DFT results

At the r2SCAN meta-GGA level, TaCo3 [I4/mmm] shows a c33 of 407.6 GPa, a c44 of 173.8 GPa, a νH of 0.277, a polycrystalline longitudinal elastic wave velocity vl of 5.994 km s⁻¹, a transverse sound velocity vt of the polycrystalline aggregate of 3.331 km s⁻¹ and a θD^el of 486.2 K.

According to HSE06+D3(BJ), ZrTe2 [P63mc] has a c33 of 64.81 GPa, a c44 of 17.61 GPa and a νH of 0.221.

At the r2SCAN meta-GGA level, NpI3 [P63/m] (remark: not the ground state; doubtful) shows a c33 of 44.95 GPa, a c44 of 23.46 GPa, a νH of 0.281, a polycrystalline longitudinal elastic wave velocity vl of 2.247 km s⁻¹, a transverse sound velocity vt of the polycrystalline aggregate of 1.239 km s⁻¹ and a θD^el of 121.0 K.

According to DFT (PBEsol), BaMgPb [P4/nmm] has a c33 of 48.37 GPa, a c44 of 15.96 GPa, a νH of 0.237, a polycrystalline longitudinal elastic wave velocity vl of 3.048 km s⁻¹, a transverse sound velocity vt of the polycrystalline aggregate of 1.789 km s⁻¹ and a θD^el of 184.0 K.